Calculated properties

Crystal, Space group, Functional, Mean density of states in a window of roughly ±0.4 eV centred on EF [states/eV per atom], Electron spin polarization in an energy window around EF [%], Maximum local spin moment [μ_B]
GdCoBC, Cc, BEEF-vdW, 0.570, 3.45, 6.769